- Sc₃CuGa₃Ge₂ in P6̄2m, hexagonal: r²SCAN mean atomic volume 17.2 Å³ per atom